* SiC (P63mc), triple Shockley stacking fault (9,3) on (0001), 6H polytype, Zhdanov numbers counted towards the Si face: LDA on r2SCAN geometries −eΔφ across the fault, going toward the cation face (φ = electrostatic potential) -0.231 eV